Simulation summary

kagome-staircase Ni3V2O8 by r2SCAN+U -> elastic constant (C11) 227 GPa, elastic constant (C12) 94.2 GPa, elastic constant (C13) 92.0 GPa, elastic constant (C22) 253 GPa, elastic constant (C23) 95.2 GPa, elastic constant (C33) 237 GPa